HSE06 ΔSCF on r2SCAN+rVV10 geometries predicts that a surface Si atom (bonded to 3 Si, and to N of the adsorbate; 0.2 Å below the adsorbate-free surface's top heavy atom) beside intact adsorbed SiMe3(NMe2) on clean Si(100)-p(2×2) with buckled dimers (coverage 0.85 per nm²) (remark: its lab check passed, but had no case like this) has a core-level Si 2p3/2 binding energy (from the vacuum level of the adsorbate-free surface, calibrated to one measured line) of 105.15 eV and a core-level Si 2p3/2 binding-energy shift (relative to the substrate's own line) of 0.85 eV.

r2SCAN ΔSCF on r2SCAN+rVV10 geometries gives a Si atom (in a molecule with no bond to the surface; bonded to 3 O and C) of intact adsorbed SiPh(OMe)3 on silanol-terminated SiO₂ (α-cristobalite, (101) face) with 4.9 single ≡Si–OH sites per nm² (coverage 0.61 per nm²) (remark: its lab check passed, but had no case like this) a core-level Si 2p3/2 binding energy (from the vacuum level of the adsorbate-free surface, calibrated to one measured line) of 108.04 eV, a core-level Si 2p3/2 binding-energy shift (relative to the substrate's own line) of -0.61 eV, an initial-state part of the Si 2p3/2 shift (relative to the substrate's own line) of -0.31 eV and a final-state (screening) part of the Si 2p3/2 shift (relative to the substrate's own line) of -0.30 eV.